{"compound": "cubic Fe2RhCo", "space_group": "Fm-3m, no. 225", "system": "(110) surface plane, 8.2 Å slab", "method": "DFT-PBEsol", "net magnetic moment μ [μB per atom]": 2.16}
{"compound": "monoclinic InGa2AlP4", "space_group": "Cm, no. 8", "system": "neutral Ga vacancy (VGa) (site 1 of 2), 32-atom supercell, elemental reference states", "method": "MACE-MPA-0 (machine-learned potential)", "ΔE_f [eV]": 3.06}
{"compound": "orthorhombic LaTiSi2", "space_group": "Pmn21, no. 31", "method": "PET-MAD-S 1.6 (machine-learned potential)", "frequency of the lowest Γ-point optical mode (negative values denote imaginary frequencies) [1/cm]": 89.56}
{"compound": "trigonal Ti4Al2CN", "space_group": "P-3m1, no. 164", "system": "(10-10) surface plane, 5.2 Å slab", "method": "DFT-PBEsol", "electronic DOS in a window of about ±0.2 eV centered on the Fermi energy [states/eV per atom]": 0.807}
{"compound": "rhombohedral BeCdSSe", "space_group": "R3m, no. 160", "system": "(11-20) surface plane, 7.7 Å slab", "method": "TPSS", "electron affinity (EA) [eV]": 3.55}
{"compound": "hexagonal pentatantalum trisilicide", "system": "neutral Si vacancy (VSi), 32 atoms/cell", "method": "DFT-PBE", "average nearest-neighbor outward relaxation at the defect site [angstrom]": -0.005, "maximum host-atom displacement Δr_max [angstrom]": 0.265}
{"compound": "Mg2AsI", "space_group": "R3m", "system": "(11-20) surface, 11.0 Å film", "method": "PBE+D3(BJ)", "electron affinity (EA) [eV]": 3.77}
{"compound": "Hf3SnSi2Ge2O16", "space_group": "Pmm2", "method": "HSEsol", "remark": "doubtful: it includes the strain energy of another functional's geometry", "excess enthalpy over a mechanical mixture of Immm Sn2SiGeO8 and Immm Hf2SiGeO8 [meV/atom]": 5.410}
{"compound": "WAlN2", "space_group": "P3m1", "system": "(11-20) surface, 8.9 Å film", "method": "DFT-PBEsol", "WF [eV]": 3.70}
{"compound": "rhombohedral SrCdF4", "space_group": "R-3m, no. 166", "system": "S dopant on a F site (SF) (4-fold site), substituted fraction x = 1/16", "method": "DFT-PBEsol", "calculated maximum gap around the Fermi energy [eV]": 2.014, "calculated energy separation between the highest filled and lowest empty states [eV]": 0.830}
{"compound": "orthorhombic MgSiN2", "space_group": "Pna21", "system": "Zn substituting for Mg, 1 in 8", "method": "DFT-PBE", "lattice constant a [angstrom]": 5.305, "lattice parameter b [angstrom]": 6.469, "cell parameter along the c axis [angstrom]": 5.034, "⟨d_NN⟩ (dopant site, 4-fold coordination) [angstrom]": 2.088, "volume change per atom [%]": -0.316}
{"compound": "tetragonal chromium disilicide", "space_group": "I4/mmm, no. 139", "system": "(110) surface plane, 10.9 Å slab", "method": "DFT-r2SCAN", "remark": "doubtful", "electronic DOS in a window of about ±0.2 eV centered on the Fermi energy [states/eV per atom]": 0.531}